We ran optB88-vdW on lutetium zirconium titanium oxide (Lu₄ZrTi₃O₁₄) [#166] (remark: doubtful: it includes the strain energy of another functional's geometry) and found that its mixing energy relative to Lu₂Ti₂O₇ and Lu₂Zr₂O₇ in the Fd-3m structure is 0.720 meV atom⁻¹.